DFT results

- zinc-blende gallium(III) arsenide, iridium-on-gallium substitution (Ir_Ga), charge 0, spin 1, about Cs symmetry, nucleus: As with 4 Ga at 2.45 to 2.46 Å, 6.19 Å from the atom with the most spin, mean of 4 alike: r2SCAN on HSE06 geometries (remark: the ground state is unsure) quadrupole coupling eQVzz/h of ⁷⁵As 6.18 MHz, net spin on the atom (in its Voronoi cell) 0.023 electrons